DFT results

## BaPd2P2 in P4/mmm
HSE03+SOC results
volume: 21.0 Å³ per atom